| Formula | Symmetry | Case | Functional | Remark | Result |
|---|---|---|---|---|---|
| Ti4MoWC4 | Pm | -1.5% biaxial strain in the (001) plane | r2SCAN | without LO-TO splitting | top zone-centre optical mode 732 cm^-1 |
| Cd1 Ga1 Zn2 | No. 123 | - | vdW-DF3-opt1 | - | DOS within ~0.2 eV of EF 0.266 states/eV per atom |